Q: What does transition-state theory on rev-vdW-DF2//r2SCAN+rVV10 give for H2 adsorbed on wurtzite CoO(0001) with 5.7 bridging OH per nm² (a model of cobalt's native oxide), carrying the product of Ru(EtCp)2 → C14H17Ru* + H* (by C-H scission, and then H2O leaves to the gas, taking the surface's OH with it) (at a gas pressure of 10 Pa, in a 1.40 nm² simulation cell) (remark: not checked against measurements; the precursor's own reaction is doubtful; this method nearly closes the oxide's gap)?
A: The log10 of the equilibrium fractional coverage by the intact molecule, ignoring reactions (250 °C) is -7.4.

Task: estimate the transition-state theory on rev-vdW-DF2//r2SCAN+rVV10 result for tricarbonyl(trimethylenemethane)ruthenium adsorbed on a full inhibitor layer of aniline (bound by aniline → C6H6N* + ½ H2; 3.9 per nm²) on bare (100) face of copper (at a gas pressure of 10 Pa, in a 1.01 nm² simulation cell) (remark: not checked against measurements; with estimated vibrations).
Answer: log10 of the equilibrium fractional coverage by the intact molecule, ignoring reactions (250 °C) -9.5

Task: estimate the transition-state theory on rev-vdW-DF2//r2SCAN+rVV10 result for MoCl5 adsorbed on a full inhibitor layer of trimethoxy(phenyl)silane (bound by SiPh(OMe)3 + H* → SiC8H11O2* + CH4O; 1.8 per nm²) on amorphous Al2O3 with 7.2 OH per nm² (1.11 nm² cell, gas at 10 Pa) (remark: not checked against measurements; one patch of a glass that a learned potential made; the slab has a lower form; with estimated vibrations).
Answer: log10 of the equilibrium fractional coverage by the intact molecule, ignoring reactions (400 °C) -8.3

Q: What does transition-state theory on r2SCAN+rVV10 give for tricarbonyl(trimethylenemethane)ruthenium adsorbed on a full inhibitor layer of 1-octanethiol (bound by OctSH → C8H17S* + ½ H2; 5.7 per nm²), less one molecule per cell, on bare (0001) face of ruthenium (at a gas pressure of 10 Pa, in a 1.57 nm² simulation cell) (remark: not checked against measurements; the reference layer relaxed to a lower form; with estimated vibrations)?
A: The log10 of the equilibrium fractional coverage by the intact molecule, ignoring reactions (250 °C) is -10.8.

Task: estimate the transition-state theory on rev-vdW-DF2//r2SCAN+rVV10 result for MoCl5 adsorbed on a full inhibitor layer of butanethiol (bound by BuSH → C4H9S* + H*; 3.6 per nm²), less one molecule per cell, on clean CoSi₂(111) surface with Si-Co-Si trilayer termination (at a gas pressure of 10 Pa, in a 1.10 nm² simulation cell) (remark: not checked against measurements; with estimated vibrations).
Answer: log10 of the equilibrium fractional coverage by the intact molecule, ignoring reactions (400 °C) -0.7

Q: What does transition-state theory on optB88-vdW//r2SCAN+rVV10 give for MoO2Cl2 adsorbed on a full inhibitor layer of pyridine (bound by pyridine → C5H4N* + H*; 2.0 per nm²) on a-MoO₃ with 4.1 OH/nm² (Mo native oxide model) (at a gas pressure of 10 Pa, in a 1.46 nm² simulation cell) (remark: not checked against measurements; a structure isn't fully relaxed; its electronic state is in doubt; one patch of a glass that a learned potential made; with estimated vibrations)?
A: The log10 of the equilibrium fractional coverage by the intact molecule, ignoring reactions (400 °C) is -0.4.

Task: estimate the transition-state theory on rev-vdW-DF2//r2SCAN+rVV10 result for SiH3(NSi2H6) adsorbed on a full inhibitor layer of butanethiol (bound by BuSH → C4H9S* + ½ H2; 5.6 per nm²), less one molecule per cell, on bare TiN(100) (1.78 nm² cell, gas at 10 Pa) (remark: not checked against measurements; its electronic state is in doubt; the reference layer relaxed to a lower form; with estimated vibrations).
Answer: log10 of the equilibrium fractional coverage by the intact molecule, ignoring reactions (250 °C) -9.2

Q: What does transition-state theory on ωB97M-V//r2SCAN+rVV10 give for dicarbonyl(cyclopentadienyl)cobalt adsorbed on OH-terminated amorphous HfO₂ (6.7 OH nm⁻²) (at a gas pressure of 10 Pa, in a 1.19 nm² simulation cell) (remark: not checked against measurements; one patch of a glass that a learned potential made)?
A: The log10 of the equilibrium fractional coverage by the intact molecule, ignoring reactions (250 °C) is -5.0.